{"compound": "V₃Se₄", "space_group": "C2/m, no. 12", "system": "(201̄) surface plane", "method": "DFT (r2SCAN)", "ionization potential (IP) [eV]": 5.05}
{"compound": "Y₂SrF₈", "space_group": "C2/m, no. 12", "system": "(201) surface plane", "method": "DFT (r2SCAN)", "ionization potential (IP) [eV]": 8.88}